Computed values

## Fd-3m MgCu2(110) on Pm-3m BaSnO3(110), fit 4
r2SCAN+rVV10 results
shortest interatomic distance across the interface: 1.88 Å
dipole-induced potential shift at the interface: -0.639 eV

## PrPt<sub>4</sub>Ga (P-6m2, no. 187)
r²SCAN results
ρ: 14.85 g/cc
energy relative to the most stable decomposition products: 87 meV/atom
electronic density of states at the Fermi level N(E<sub>F</sub>): 0.45 per eV per atom

## cubic NaCl(100)/cubic AlAs(100) heterojunction
r2SCAN+rVV10 with HSE06 band edges results
valence-band edge of the film above that of the substrate: -4.18 eV
conduction-band edge of the film above that of the substrate: 0.523 eV

## cubic CdF<sub>2</sub>(110)/cubic AlP(100) heterojunction, coincidence cell 4
r2SCAN+rVV10 with HSE06 band edges results
valence-band edge of the film above that of the substrate: -3.84 eV
conduction-band edge of the film above that of the substrate: -0.881 eV

## tetragonal BaAl<sub>2</sub>Te<sub>4</sub>(100) with a fcc Pt(100) overlayer
r2SCAN+rVV10 results
remark: this method failed a lab check: work of separation
work of separation: 2.45 J m-2

## fcc Al(100) on a TiO<sub>2</sub>(101) (I4<sub>1</sub>/amd) substrate
r2SCAN+rVV10 with HSE06 band edges results
remark: this method failed a lab check: a barrier's change between two metals on one substrate
n-type barrier height: 0.116 eV
p-type barrier height: 3.48 eV

## cubic CsH(100)/cubic Sc<sub>2</sub>O<sub>3</sub>(100) heterojunction
r2SCAN+rVV10 with HSE06 band edges results
valence-band edge of the film above that of the substrate: 1.24 eV
conduction-band edge of the film above that of the substrate: -1.23 eV

## cubic CdF<sub>2</sub>(110) with a cubic TiIr<sub>3</sub>(110) overlayer
r2SCAN+rVV10 results
shortest interatomic distance across the interface: 1.87 Å
dipole-induced potential shift at the interface: -0.928 eV

## Ti<sub>5</sub>Ru<sub>6</sub>Bi<sub>2</sub> (I4/mmm, no. 139)
r²SCAN results
ΔE<sub>f</sub>: -0.60 eV per atom

## Cd<sub>9</sub>O<sub>2</sub>S<sub>7</sub> (P2<sub>1</sub>, no. 4)
HSE06 results
computed bandgap energy: 1.81 eV

## cubic CdS(111)A with an anti-ThCr2Si2-type La<sub>2</sub>BiO<sub>2</sub>(101) overlayer, coincidence cell 2
r2SCAN+rVV10 results
remark: this method failed a lab check: work of separation
work of separation: 1.28 J m-2

## ErAs on ZnS(001)
r²SCAN results
interfacial energy: -0.667 J m-2

## BiTeCl/GaS van der Waals heterostructure
HSE06 with r2SCAN's spin-orbit shift results
computed band gap E<sub>g</sub> of the bottom layer: 3.30 eV
computed band gap E<sub>g</sub> of the top layer: 1.54 eV

## Fd-3m Si(111) on Pmc21 ScAlN2(010) [wurtzite (10-10)]
r2SCAN+rVV10 results
work of separation: 2.31 J m-2
shortest interatomic distance across the interface: 1.80 Å
dipole-induced potential shift at the interface: 2.98 eV

## hexagonal PtSb(10-11) on a rock-salt MgO(100) substrate, coincidence cell 2
r2SCAN+rVV10 with HSE06 band edges results
remark: this method failed a lab check: a barrier's change between two metals on one substrate
n-type barrier height: 4.01 eV
p-type barrier height: 2.68 eV

## TiAl(101) coating on corundum-type Al<sub>2</sub>O<sub>3</sub>(11−20)
r2SCAN+rVV10 results
equilibrium interfacial distance d<sub>0</sub>: 1.66 Å

## Ru(0001) on La2SiO5(100) (X1 oxyorthosilicate structure)
r2SCAN+rVV10 results
remark: this method failed a lab check: a work of adhesion's change between two substrates
work of separation: 1.09 J m-2
work of adhesion (limited to the metal's work of cohesion): 1.09 J m-2
equilibrium contact angle: 132 degrees

## R-3m GeSb2Te4(0001) on I-42m Zr3GeO8(001)
r2SCAN+rVV10 results
work of separation: 0.342 J m-2
shortest interatomic distance across the interface: 3.25 Å
dipole-induced potential shift at the interface: -0.200 eV

## HoCoNi2B2 (Cmmm), (201) surface, no spin
LDA results
E<sub>vac</sub> − E<sub>F</sub>: 4.36 eV

## In<sub>0.875</sub>Ga<sub>0.125</sub>As<sub>0.4375</sub>P<sub>0.5625</sub>/In<sub>0.5</sub>Al<sub>0.5</sub>As<sub>0.375</sub>P<sub>0.625</sub>, pseudomorphic on InP(001)
HSE06 with spin–orbit coupling results
valence-band edge of the first layer above that of the second layer: 0.217 eV
computed band gap E<sub>g</sub> of the first layer: 0.939 eV

## P63mc ZnO(11-20) on F-43m AlAs(110)
r2SCAN+rVV10 with HSE06 band edges results
valence-band edge of the film above that of the substrate: -1.81 eV
conduction-band edge of the film above that of the substrate: -1.27 eV

## hexagonal AlN(0001)B with an orthorhombic Ag<sub>3</sub>Sn(100) overlayer, coincidence cell 3
r2SCAN+rVV10 results
shortest interatomic distance across the interface: 2.20 Å
dipole-induced potential shift at the interface: -0.773 eV

## trigonal CaI<sub>2</sub>(0001)/α-Mg<sub>3</sub>Sb<sub>2</sub>(0001) heterojunction
r2SCAN+rVV10 with HSE06 band edges results
valence-band edge of the film above that of the substrate: -3.99 eV
conduction-band edge of the film above that of the substrate: -0.226 eV

## P6/mmm LaGa2(0001) on Pnma BaBr2(001)
r2SCAN+rVV10 with HSE06 band edges results
remark: this method failed a lab check: a barrier's change between two metals on one substrate
n-type barrier height: 0.299 eV
p-type barrier height: 4.89 eV